Calculated properties

* Ba4Hf3O10 (space group No. 139), ion: H, by: interstitial, directions: 3: r²SCAN (on a learned potential's structures, which DFT didn't relax again where its forces were small, with any size correction from that potential's own relaxations) (remark: here with no correction for the supercell's size) migration barrier for interstitial H in all three directions 1.371 eV
* olivine-type calcium orthogermanate, ion: H, by: interstitial, directions: 3: r²SCAN (on a learned potential's structures, which DFT didn't relax again where its forces were small, with any size correction from that potential's own relaxations) migration barrier for interstitial H in all three directions 0.951 eV
* In3VO6 (space group Ia-3), ion: H, by: interstitial, directions: 3: r²SCAN+U (on a learned potential's structures, which DFT didn't relax again where its forces were small, with any size correction from that potential's own relaxations) migration barrier for interstitial H in all three directions 0.684 eV
* Fe5Cr(PO4)6 (space group No. 1), ion: H, by: interstitial, directions: 3: r²SCAN+U (on a learned potential's structures, which DFT didn't relax again where its forces were small, with any size correction from that potential's own relaxations) migration barrier for interstitial H in all three directions 0.828 eV
* potassium tetraperoxotantalate (K3Ta(O2)4) (space group No. 121): r²SCAN (on a learned potential's structures, which DFT didn't relax again where its forces were small, with any size correction from that potential's own relaxations) migration barrier for interstitial H in all three directions 1.45 eV
* double perovskite Sr2CaUO6: r²SCAN (on a learned potential's structures, which DFT didn't relax again where its forces were small, with any size correction from that potential's own relaxations) (remark: here with no correction for the supercell's size) migration barrier for interstitial H in all three directions 0.59 eV
* tribarium silicate (Ba3SiO5) (space group No. 140): r²SCAN (on a learned potential's structures, which DFT didn't relax again where its forces were small, with any size correction from that potential's own relaxations) migration barrier for interstitial H in all three directions 1.154 eV
* scheelite strontium tungstate (space group No. 88): r²SCAN (on a learned potential's structures, which DFT didn't relax again where its forces were small, with any size correction from that potential's own relaxations) migration barrier for interstitial H in all three directions 0.48 eV
* SrGd2O4 (space group No. 62): r²SCAN (on a learned potential's structures, which DFT didn't relax again where its forces were small, with any size correction from that potential's own relaxations) (remark: here with no correction for the supercell's size) migration barrier for interstitial H in all three directions 0.974 eV
* NaSr6Nb(BO3)6 (space group No. 148): r²SCAN (on a learned potential's structures, which DFT didn't relax again where its forces were small, with any size correction from that potential's own relaxations) migration barrier for interstitial H in all three directions 0.416 eV
* gadolinium vanadate (GdVO4) (space group No. 141): r²SCAN (on a learned potential's structures, which DFT didn't relax again where its forces were small, with any size correction from that potential's own relaxations) migration barrier for interstitial H in all three directions 0.597 eV
* Sc2Co2Al (space group No. 71): r²SCAN (on a learned potential's structures, which DFT didn't relax again where its forces were small, with any size correction from that potential's own relaxations) migration barrier for interstitial H in all three directions 0.765 eV
* Sr2Ga2O5 (space group No. 61): r²SCAN (on a learned potential's structures, which DFT didn't relax again where its forces were small, with any size correction from that potential's own relaxations) (remark: here with no correction for the supercell's size) migration barrier for interstitial H in all three directions 0.939 eV
* manganese(III) oxide (Mn2O3) (space group No. 61): r²SCAN+U (on a learned potential's structures, which DFT didn't relax again where its forces were small, with any size correction from that potential's own relaxations) (remark: here with no correction for the supercell's size) migration barrier for interstitial H in all three directions 0.443 eV
* La2Ti2O7 (space group P21): r²SCAN (on a learned potential's structures, which DFT didn't relax again where its forces were small, with any size correction from that potential's own relaxations) (remark: here with no correction for the supercell's size) migration barrier for interstitial H in all three directions 1.109 eV
* Mn3O2F4 (space group No. 136): r²SCAN+U (on a learned potential's structures, which DFT didn't relax again where its forces were small, with any size correction from that potential's own relaxations) migration barrier for interstitial H in all three directions 1.675 eV
* Zn2Fe(PO4)2 (space group No. 147), ion: H, by: interstitial, directions: 3: r²SCAN+U (on a learned potential's structures, which DFT didn't relax again where its forces were small, with any size correction from that potential's own relaxations) migration barrier for interstitial H in all three directions 1.064 eV
* MgCrTi(PO4)3 (space group No. 161): r²SCAN+U (on a learned potential's structures, which DFT didn't relax again where its forces were small, with any size correction from that potential's own relaxations) migration barrier for interstitial H in all three directions 0.914 eV